GaMo2ReO8 (space group Cm) was studied in hybrid DFT (HSE06), where its calculated least direct gap equals 2.21 eV.
SiB2S3 (space group Im-3) was studied in hybrid DFT (HSE06), where its calculated least direct gap equals 0.63 eV, its density equals 1.88 g/cm³ and its energy above competing phases equals 44 meV/atom.
Within optB88-vdW, Li2BiSbSe2S2 (space group R-3m) is found to have a calculated least direct gap of 0.83 eV.
Within hybrid DFT (HSE06), MgMn(CN2)2 (space group R-3m) is found to have a calculated least direct gap of 4.07 eV.
Within hybrid DFT (HSE06), Mo2SiO8 (space group C2) is found to have a calculated least direct gap of 3.12 eV.
Within hybrid DFT (HSE06), HfAs2S2 (space group R-3m) is found to have a calculated least direct gap of 1.46 eV.
Ag2HgSiTe4 (space group Pc) was studied in hybrid DFT (HSE06), where its calculated least direct gap equals 1.15 eV.
Experimentally, SnO2 (P42/mnm) has a band gap of 3.5 eV (rutile) and a band gap of 3.5 eV (n-type electrode). Within hybrid DFT (HSE06), rutile SnO2 (space group P42/mnm) is found to have a calculated least direct gap of 2.92 eV and a calculated band gap with spin-orbit coupling of 2.92 eV.
Within hybrid DFT (HSE06), ZnGe3Si4As2 (space group I-4m2) is found to have a calculated least direct gap of 0.70 eV.
SrCuBSe3 (space group P21) was studied in hybrid DFT (HSE06), where its calculated least direct gap equals 3.23 eV, its calculated band gap with spin-orbit coupling equals 2.96 eV, its density equals 4.51 g/cm³ and its energy above competing phases equals 43 meV/atom.
Within hybrid DFT (HSE06), ScInO3 (space group R-3) is found to have a calculated least direct gap of 5.13 eV, a density of 5.68 g/cm³ and an energy above competing phases of 39 meV/atom.
Within hybrid DFT (HSE06), BaZrSi3O9 (space group P-6c2) is found to have a calculated least direct gap of 6.58 eV.
ZnInPS (space group R3m) was studied in hybrid DFT (HSE06), where its calculated least direct gap equals 1.68 eV, its calculated band gap with spin-orbit coupling equals 1.63 eV, its density equals 4.37 g/cm³ and its energy above competing phases equals 64 meV/atom.
Within hybrid DFT (HSE06), Zn3InNS3 (space group R3m) is found to have a calculated least direct gap of 1.56 eV.
Within DFT (r2SCAN), CuBe2BS4 (space group I-42m) is found to have a calculated least direct gap of 2.74 eV.
Rh2TeO6 (space group P4_2/mnm) was studied in hybrid DFT (HSE06), where its calculated least direct gap equals 1.71 eV and its calculated band gap with spin-orbit coupling equals 1.50 eV.
tetragonal lead(II) titanate was studied in hybrid DFT (HSE06), where its calculated least direct gap equals 3.98 eV and its calculated band gap with spin-orbit coupling equals 3.04 eV.
TiOF (titanium(III) oxyfluoride) (space group Pmn2_1) was studied in DFT (r2SCAN), where its calculated least direct gap equals 0.43 eV.
In experiments on Bi2O3 (bismite, P21/c), the density is 9 g/cm³. In experiments on Bi2O3 (β, tetragonal, P-421c), the band gap is 2.58 eV. Within hybrid DFT (HSE06), Bi2O3 (bismuth sesquioxide) (space group Cmce) is found to have a calculated least direct gap of 2.98 eV and a density of 8.48 g/cm³.
AgGe2P3 (space group Imm2) was studied in hybrid DFT (HSE06), where its calculated least direct gap equals 0.33 eV.
Within DFT (r2SCAN), SrCaTa4Si8O28 (space group P1) is found to have a calculated least direct gap of 4.38 eV.
Within hybrid DFT (HSE06), Cs2Ag3GaTe4 (space group Ibam) is found to have a calculated least direct gap of 2.03 eV.
Within hybrid DFT (HSE06), ordered In0.5Al0.5F2 (space group Cc) is found to have a calculated least direct gap of 3.48 eV.
SiC2 (silicon dicarbide) (space group R-3m) was studied in hybrid DFT (HSE06), where its calculated least direct gap equals 2.07 eV.